Crystal	Symmetry	Case	Method	Result
alpha-quartz SiO2	P3221	N_O–B_Si center, q = -1, S = 1/2, approximately C1 symmetry	PBEsol on HSE06 geometries	total net spin on boron atoms 0.00 electrons; total net spin on nitrogen atoms 0.82 electrons; total net spin on oxygen atoms 0.16 electrons; total net spin on silicon atoms 0.03 electrons
h-BN	P63/mmc	Va_N–Va_B center, spin-1/2 center in the -1 charge state, approximate point group C2v, lattice fixed to experiment	r2SCAN on HSE06 geometries	total net spin on boron atoms 0.01 electrons; total net spin on nitrogen atoms 0.99 electrons